| Crystal | System | Method | Remark | Thermodynamic threshold energy at 0 K [eV] |
|---|---|---|---|---|
| gas-phase dissociative ionization e⁻ + Si(iBu)Cl2 → Si(iBu)Cl + Cl⁺ + 2 e⁻ | - | B2GP-PLYP-D3(BJ)//ωB97X-D3(BJ) | not checked against measurements | 16.30 |
| gas-phase dissociative ionization e⁻ + BCl3(OMe2) → BCl3⁺ + Me2O + 2 e⁻ | - | ωB97M-V//ωB97X-D3(BJ) | not checked against measurements | 11.96 |
| gas-phase dissociative ionization e⁻ + WO2(NEtMe)2 → WO2(NEtMe) + NEtMe⁺ (rearranged) + 2 e⁻ | - | ωB97M-V//ωB97X-D3(BJ) | not checked against measurements | 8.98 |
| gas-phase ion-pair formation e⁻ + AlH2Me → AlHMe⁺ + H⁻ + e⁻ | - | B2GP-PLYP-D3(BJ)//ωB97X-D3(BJ) | not checked against measurements | 9.57 |
| the gas-phase dissociative ionization e⁻ + GaH2(NHMe) → GaH2⁺ + NHMe + 2 e⁻ | - | r2SCAN-D4//ωB97X-D3(BJ) | not checked against measurements | 10.64 |
| gas-phase dissociative electron attachment e⁻ + Ta(NEt)Br3 → Ta(NEt)Br2 + Br⁻ | - | PBE0-D3(BJ)//ωB97X-D3(BJ) | not checked against measurements | 0.99 |
| gas-phase ion-pair formation e⁻ + ZrCl4(OMe2) → ZrCl4⁻ + Me2O⁺ + e⁻ | - | PBE0-D3(BJ)//ωB97X-D3(BJ) | not checked against measurements | 8.68 |
| the gas-phase dissociative electron attachment e⁻ + FeI2(CO)2 → FeI(CO)2⁻ + I | - | r2SCAN-D4//ωB97X-D3(BJ) | not checked against measurements; a ground state's spin is unsure | -0.72 |
| gas-phase ion-pair formation e⁻ + MoCl2(NMe2) → MoCl(NMe2)⁺ + Cl⁻ + e⁻ | - | PBE0-D3(BJ)//ωB97X-D3(BJ) | not checked against measurements | 7.64 |
| gas-phase dissociative electron attachment e⁻ + BHMe → BH⁻ + CH3 | - | B2GP-PLYP-D3(BJ)//ωB97X-D3(BJ) | not checked against measurements | 3.49 |
| gas-phase dissociative ionization e⁻ + Se2 → Se⁺ + Se + 2 e⁻ | parent molecule: diselenium | PBE0-D3(BJ)//ωB97X-D3(BJ) | not checked against measurements | 13.24 |
| dissociation of an isolated Hf(O)H₂ molecule into Hf(O)H and H⁻ upon capture of a free electron | - | B2GP-PLYP-D3(BJ)//ωB97X-D3(BJ) | not checked against measurements | 2.41 |
| gas-phase dissociative electron attachment e⁻ + IrMeCl3 → IrMeCl2 + Cl⁻ | - | CCSD(T)//ωB97X-D3(BJ) | not checked against measurements | -1.22 |
| Ga(SiH₃)⁺ + SiH₃⁻ channel in the electron-impact ion-pair dissociation of gas-phase Ga(SiH₃)₂ | - | B2GP-PLYP-D3(BJ)//ωB97X-D3(BJ) | not checked against measurements | 7.55 |
| gas-phase ion-pair formation e⁻ + Mo(NtBu)(OH) → Mo(NtBu)⁺ + OH⁻ + e⁻ | - | PBE0-D3(BJ)//ωB97X-D3(BJ) | not checked against measurements | 9.29 |
| gas-phase ion-pair dissociation e⁻ + IrO₂Cl → IrO₂⁺ + Cl⁻ + e⁻ | - | B2GP-PLYP-D3(BJ)//ωB97X-D3(BJ) | not checked against measurements | 10.24 |
| gas-phase dissociative electron attachment e⁻ + Hacnac → CH3NHC(CH2)CHC(O)CH3 + H⁻ | parent molecule: 4-methylamino-3-penten-2-one | PBE0-D3(BJ)//ωB97X-D3(BJ) | not checked against measurements | 3.15 |
| the gas-phase dissociative electron attachment e⁻ + CClBrI2 → CClBrI⁻ + I | - | r2SCAN-D4//ωB97X-D3(BJ) | not checked against measurements | -0.83 |
| the gas-phase dissociative ionization e⁻ + BBr2I → BBrI⁺ + Br + 2 e⁻ | - | PBE0-D3(BJ)//ωB97X-D3(BJ) | not checked against measurements | 11.19 |
| EI fragmentation As(SH)₃ + e⁻ → [SH]⁺ + As(SH)₂ + 2e⁻ (gas phase) | - | PBE0-D3(BJ)//ωB97X-D3(BJ) | not checked against measurements | 12.81 |
| reaction MoSF₂(g) + e⁻ → MoSF⁻(g) + F(g) | - | r2SCAN-D4//ωB97X-D3(BJ) | not checked against measurements; a ground state's spin is unsure | 3.76 |
| gas-phase dissociative electron attachment e⁻ + MoCp(allyl) → MoCp⁻ + allyl | - | ωB97M-V//ωB97X-D3(BJ) | not checked against measurements; a ground state's spin is unsure | 2.81 |
| gas-phase dissociative electron attachment e⁻ + WF6(SMe2) → WF5(SMe2) + F⁻ | - | ωB97M-V//ωB97X-D3(BJ) | not checked against measurements | 0.45 |
| the gas-phase ion-pair formation e⁻ + GeBr2I2 → GeBr2I⁺ + I⁻ + e⁻ | - | PBE0-D3(BJ)//ωB97X-D3(BJ) | not checked against measurements | 7.34 |